## monoclinic ordered MnS₀.₅Te₀.₅ (Pm), +0.75% uniaxial strain parallel to [100]
GGA-PBEsol results
largest atomic spin magnetic moment: 3.519 μ_B
energy relative to the unstrained structure: 0.201 meV atom⁻¹
uniaxial stress σ (positive in tension): 0.332 GPa

## Mn2SO4 (Pnma)
r²SCAN results
largest atomic spin magnetic moment: 4.530 μ_B